We ran HSEsol on AgCd2GaS4 in I-4 and found that its formation energy is -0.69 eV per atom.
We ran DFT (PBE) on orthorhombic Ag2 Ba1 Te2 in #62 and found that its volume is 30.7 Å³ per atom.
When CoBrCl in I212121 is calculated with r²SCAN+U+rVV10, the density is 3.62 g/cm³ and the energy above competing phases is 62 meV/atom.
When hexagonal Ca1 Ru3 Si2 in #191 is calculated with r2SCAN meta-GGA, the density is 6.81 g/cm³, the energy above competing phases is 172 meV/atom, the cohesive energy is 5.53 eV/atom and the states at Fermi level is 0.70 per eV per atom.
When tetragonal Cr1 F4 Rb1 in #127 is calculated with r²SCAN+U, the formation energy is -3.11 eV per atom.
We ran an optimally tuned hybrid (PBE-based, with a spin-orbit correction) on cubic cesium sodium yttrium chloride in #225 and found that its calculated excess of the least direct gap over the band gap, by the optimally tuned hybrid is 0.00 eV.
When hexagonal Bi1 Ca1 Cu1 in #186 is calculated with r²SCAN+rVV10, the bulk modulus is 37 GPa.
We ran PBEsol+U+V on rhombohedral Li1 Mo1 O2 in #166 (element: Mo) and found that its mean U by linear response is 4.23 eV, its mean V to the ligands by linear response is 0.81 eV and its d share of the valence-band top by PBEsol+U+V is 62 %.
When I2O5 in C2 is calculated with r²SCAN+D4, the volume is 14.7 Å³ per atom.
We ran r²SCAN+U+rVV10 on tetragonal Cl6 Mn1 Ni1 Tl2 in #123 and found that its density is 5.21 g/cm³ and its energy above competing phases is 21 meV/atom.
We ran r²SCAN+D3 on orthorhombic I1 S1 Y1 in #59 and found that its net magnetic moment is 0.00 μB per atom.
We ran PBEsol+DMFT at 600 K with a fixed double counting on Ti2CrC3 in P-3m1 (double counting: fixed, kelvin: 600) and found that its magnetic ions' share of the states at the poorer edge of the gap by DMFT, taken as 0 if there is no gap or a wide band sets it is 0.0 %.